Calculations on V3Cu in Cmmm with RPA@r2SCAN yield an E_f of 0.0 eV atom⁻¹.

With N12, we obtain for Y3GeN in Pm-3m an E_f of -1.0 eV atom⁻¹.